Calculated properties

DFT (LDA) run on U₂PN₂ (P3̄m1, #164) finished: computed energy gap = 0.00 eV
PET-OMat-S (machine-learned potential) run on Y₄AgIn (P4/mmm, #123), Cu(Ag) center, 1 in 4 finished: substitutional energy = 0.27 eV